DFT results

Calculations on In<sub>2</sub>Ga<sub>2</sub>B<sub>4</sub>AsP<sub>7</sub> (P1, #1) (P1 ordering, 25% unlike pairs) with r²SCAN yield an energy relative to the P1 order with 32% unlike pairs of 23.57 meV/atom.